First-principles data

Te(NiPr2) + Cl⁻ channel of DEA to gaseous TeCl(NiPr2); B2GP-PLYP-D3(BJ)//ωB97X-D3(BJ) (remark: not checked against measurements); thermochemical threshold E_th(0 K): -0.85 eV